Simulation summary

With a learned potential (on structures that it relaxed and DFT didn't), we obtain for RbCaH3 in Pm-3m (ion: H, by: vacancy, directions: 1) a migration barrier for H by vacancies along the easiest path, by a learned potential of 0.30 eV.